* Mg₂OS₅ScW [P1]: r2SCAN average distance from S to its 4 nearest neighbors 2.537 Å